Simulation summary

perturbation theory (r2SCAN) run on Hg2BeTe3 in Cmc21 finished: electronic permittivity, as AMSET was given it = 10.2
perturbation theory (r2SCAN) run on Mg₂GeO₄ (magnesium orthogermanate) in Fd-3m finished: electronic permittivity, as AMSET was given it = 3.2
perturbation theory (r2SCAN) run on CdSiP₂ (cadmium silicon diphosphide) in I-42d, temperature: 300, bands: hse06, carriers: holes, doping: 19 finished: electronic permittivity, as AMSET was given it = 9.6
perturbation theory (r2SCAN) run on Cu₂BeSiTe₄ in I-4, temperature: 300, bands: hse06, carriers: holes, doping: 19 finished: electronic permittivity, as AMSET was given it = 10.5
perturbation theory (r2SCAN) run on Sb₂TeSe₂ in R-3m finished: electronic permittivity, as AMSET was given it = 27.0
perturbation theory (r2SCAN) run on BeCdSi₂P₄ in I-4 finished: electronic permittivity, as AMSET was given it = 9.4
perturbation theory (r2SCAN) run on Mg3Se2S in Cc finished: electronic permittivity, as AMSET was given it = 4.1
perturbation theory (r2SCAN) run on Cu₃NbTe₂Se₂ in Cmm2 finished: electronic permittivity, as AMSET was given it = 8.0
perturbation theory (r2SCAN) run on SrLa₂Se₄ in I-42d finished: electronic permittivity, as AMSET was given it = 7.4
perturbation theory (r2SCAN) run on ordered AgGaTe₀.₅Se₁.₅ in C2, temperature: 600, bands: hse06, carriers: holes, doping: 19 finished: electronic permittivity, as AMSET was given it = 8.3
perturbation theory (r2SCAN) run on c-trihafnium tetranitride finished: electronic permittivity, as AMSET was given it = 10.1
perturbation theory (r2SCAN) run on SnTe (stannous telluride) in Pnma, temperature: 600, bands: hse06, carriers: electrons, doping: 19 finished: electronic permittivity, as AMSET was given it = 20.2